DFT results

Compound  Space group  Functional  Remark  net spin moment [μB per atom]
KCa6O6(O2)  P4/nmm  r2SCAN+U  the magnetic order is undecided  0.07
orthorhombic KBaVO₄  Pnma  PBE0  -  0.00
monoclinic NaSbO₂(OH)₂  P2₁/c  r2SCAN+rVV10  -  0.00
Sc6Nb3C8  P-31m  DFT-PBEsol  -  0.00
hexagonal Zn₂ScGaO₅  P6₃/mmc  DFT (r2SCAN)  -  0.00
trigonal BiTe₂  P3̄m1  DFT (r2SCAN)  -  0.00
orthorhombic Ba₃PO₂N₂H  Pnma  DFT (r2SCAN)  -  0.00
rhombohedral Sr₇Cd₄As₄Te₅  R3̄m  r2SCAN+rVV10  -  0.00